First-principles data

Within DD-RSH-CAM, neutral interstitial F (F$_\text{i}$) in Cu2 F2 H3 K1 O8 P2 (C2/m) (calculated in a cell of 36 atoms) (remark: doubtful: the moment doesn't fit the electron count, so bands are partly filled on this k-mesh) is found to have a theoretical widest band gap in the vicinity of the Fermi level of 6.660 eV, a theoretical HOMO-LUMO gap of 0.000 eV, a net μ$_{spin}$ per cell of 2 Bohr magnetons and a largest atomic spin magnetic moment of 0.973 Bohr magnetons.